Computed values

Formula & System & Method & Remark & Result \\
\hline
Si(111) surface with all other sites capped by H & band of the Si-H stretch of SiH bonded to two Cl and Si (one mode per cell) at the reacting site after the step SiHCl3(g) → SiHCl2* + Cl* (at two neighbouring top atoms (bare Si and bare Si)), supercell cross-section 1.2 nm² & r2SCAN+rVV10 & not checked against measurements; the product may have lower forms & infrared intensity (per cell, field normal to the surface) 1.2 km/mol \\
aqueous cleavage of the Si-O bond of Si(OH)3-OPO(OH)2 (a cluster model of phosphosilicate glass) by F⁻ with NH4⁺ & extra explicit H2O: 3, etchant: 1 mol/L, preassociated, mechanism: associative & ωB97M-V/C-PCM//B3LYP-D4 & this method missed its lab check & Gibbs energy barrier at 25 °C (largest rise from the reactants or any minimum reached first) 32.8 kJ/mol; log10 of the Eyring rate per bond in s⁻¹ (25 °C, 1 mol/L of preassociated etchant) 7.0 \\